Calculated properties

r²SCAN gives ZnFe2Se4 (C2/m) (remark: doubtful: the cell isn't fully relaxed) a formation energy of -0.29 eV/atom.
PBEsol predicts that Sr$_{2}$Fe$_{2}$BiSbN (Cm, monoclinic) has a formation energy of -0.53 eV/atom.
HSE06 gives Nb2Sn3S6Se4 (P3m1) (remark: doubtful: it includes the strain energy of another functional's geometry) a formation energy of -0.59 eV/atom.
revTPSS gives ZrTiGe2Se2 (P4mm) a formation energy of -1.05 eV/atom.
RPA@r2SCAN predicts that Li2BaSnO4 (I-42m) (remark: doubtful: it includes the strain energy of another functional's geometry) has a formation energy of -2.27 eV/atom.
PBEsol gives PdCu2Sn4 (R-3m) a formation energy of -0.19 eV/atom.
r2SCAN+rVV10 gives Pb$_{5}$ZnSTe$_{5}$ (P3m1, trigonal) a formation energy of -0.31 eV/atom.
HSE06 gives CdZn$_{4}$SeTe$_{4}$ (Imm2, orthorhombic) a formation energy of -0.65 eV/atom.
PBEsol predicts that TaWCo$_{4}$ (P$\bar{3}$m1, trigonal) has a formation energy of -0.15 eV/atom.
LDA predicts that NbMnGa (P6$_{3}$/mmc, hexagonal) has a formation energy of -0.18 eV/atom.
LDA gives Au$_{4}$ZrS$_{4}$ (I$\bar{4}$2m, tetragonal) (remark: doubtful: it includes the strain energy of another functional's geometry) a formation energy of -0.35 eV/atom.
HSE06 predicts that PtCo3Al4 (Im-3m) (remark: doubtful) has a formation energy of -0.73 eV/atom.